Computed values

With r²SCAN+rVV10, we obtain for BiCdSbO$_6$ (P4$_2$nm, No. 102) a calculated density of 7.68 g/cm^3, a cohesive energy per atom of 3.94 eV/atom and a density of states at the Fermi level of 0.025 per eV per atom.
Calculations on Gd$_2$Zr$_2$O$_7$ (Fd-3m, No. 227) with HSE06 yield a formation energy of -3.60 eV/atom.